## hexagonal Ag3Cu3La2Sr [#189]
hybrid DFT (HSE06) results
theoretical VBM–CBM gap: 0.00 eV